| Compound | Case | Functional | Remark | Result |
|---|---|---|---|---|
| methylated amorphous SiO₂ with 2.8 Si-CH₃/nm² and 1.4 OH/nm² (model of SiOCH) | reaction O-H* + B2H6 → O-BH2* + BH3* + H2 (with further changes of bonds), 1.45 nm² cell | HSE06-D3(BJ)//r2SCAN+rVV10 | r2SCAN+rVV10 missed its lab check on barriers; one patch of a glass that a learned potential made; other bonds change too; the slab may have a lower form | E_TS − E_IS, with the adsorbed state as initial state (IS) 1.18 eV; transition-state energy relative to the separated reactants 0.71 eV |
| amorphous Si3N4 with 4.3 NH2 and 4.3 NH per nm², carrying the product of N-H* + Mo(NMe2)4 → N-Mo(NMe2)3* + HNMe2 | reaction Mo(NMe2)3* + H2 → MoH(NMe2)2* + HNMe2, 1.16 nm² cell | ωB97M-V//r2SCAN+rVV10 | not checked against measurements; its edge-sharing tetrahedra may be unusually reactive; one patch of a glass that a learned potential made; the reference surface relaxed to a lower form; the slab has a lower form | E_TS − E_IS, with the adsorbed state as initial state (IS) 0.90 eV; transition-state energy relative to the separated reactants 0.95 eV; E(separated products) − E(separated reactants), with the surface annealed 0.77 eV |